DFT results

## NiAu2Zn (space group P4/mmm)
PET-OMAD-S (machine-learned potential) results
atomic volume: 14.3 A^3/atom

## trigonal Mg3STe2 (space group #164)
MS-B86bl results
atomic volume: 23.6 A^3/atom

## rhombohedral ScInN2 (space group #166)
revTPSS results
E_form: -0.87 eV atom⁻¹

## monoclinic HfSe3 (space group #11), +2.25% shear deformation between [100] and [010]
optB88-vdW results
remark: doubtful: the smearing may have much effect on the result; without LO-TO splitting
top zone-centre optical mode: 267 cm-1
lab value: unstrained HfSe3 (P21/m): highest zone-centre phonon = 296 cm⁻¹ (298 K, Ag mode, Raman)

## Zn4InGaO7 (space group P63/mmc), +2.4% biaxial strain in the (0001) plane
DD-r2SCANH results
theoretical bandgap energy: 3.65 eV
lab value: Zn4InGaO7 (amorphous): optical gap = 2.85 eV (298 K, nominal target composition, film Zn content differs, Tauc plot)

## chalcopyrite AgAlTe2
SCAN results
theoretical bandgap energy: 1.49 eV
lab value: band gap = 2.35 eV (chalcopyrite)

## trigonal CaBeZnTe3 (space group #156)
DFT (LDA) results
average electron effective mass: 0.13 m₀

## ScGaAl2N4 (space group Cmmm), -0.75% uniaxial strain along [100]
DFT-HSE06 results
minimum optical phonon frequency ω_min at the Γ point (imaginary modes negative): 193.7 cm-1

## trigonal Cd3Zn3S5Se (space group #156), keeping the Mg3Zn3S5Se lattice
B1WC results
theoretical bandgap energy: 2.36 eV

## tetragonal ZrHfMo (space group #107)
DFT-PBEsol results
resistivity–mean free path product in the basal plane: 5.814 10⁻¹⁶ Ω m²
ρλ product along [001]: 11.28 10⁻¹⁶ Ω m²

## monoclinic Cr2GaC (space group #12)
DFT-PBEsol results
electronic density of states near the Fermi level (within about 0.4 eV): 0.912 states/eV per atom
spin polarization near EF: 2.18 %
maximum zone-centre vibrational frequency of the computational cell: 730.4 cm-1
largest atomic spin magnetic moment: 0.654 Bohr magnetons

## rhombohedral Sc2Rh3In2 (space group #166)
DFT-HSE06 results
atomic volume: 18.2 A^3/atom

## hexagonal NbS (space group #187), +2% (10-10) biaxial strain
DFT (LDA) results
minimum optical phonon frequency ω_min at the Γ point (imaginary modes negative): 349.2 cm-1

## MgCdSSe (space group Pmc21)
DFT-r2SCAN results
minimum optical phonon frequency ω_min at the Γ point (imaginary modes negative): 43.03 cm-1
relative permittivity εr (electronic contribution, averaged over directions): 4.811
long-wavelength index of refraction (isotropic average): 2.193

## tetragonal B2AsN (space group #115), at 4 GPa
DFT (LDA) results
atomic volume: 9.1 A^3/atom

## tetragonal BaAu4ZnIn (space group #119)
HISS results
theoretical bandgap energy: 0.00 eV